{"formula": "211 MAX phase Nb2AlC", "xc": "PBE", "formation energy [eV per atom]": -0.60}